First-principles data

Ca4BiS2Cl (I4/mmm) by TPSSh => calculated bandgap 1.77 eV
Hf2CSe MAX phase, +2.4% biaxial strain in the (0001) plane, other dimensions held by DFT (r2SCAN) => mean nearest-neighbour (NN) spacing 2.452 angstrom, d_min(Se–first shell) 2.806 angstrom, first-shell Se bond distance (max.) 2.806 angstrom
C4H8Cl2N8Zn (P21/c), at 1.5 GPa by DFT (LDA) => calculated bandgap 4.35 eV
Pd2TeSe3 (Pc), -0.75% biaxial strain in the (010) plane by rev-vdW-DF2 => unit-cell edge length a 6.304 angstrom, lattice constant b 6.365 angstrom, lattice constant c 6.318 angstrom, density ρ 7.563 g/cm³, mean nearest-neighbour (NN) spacing 2.572 angstrom, d_min(Te–first shell) 2.660 angstrom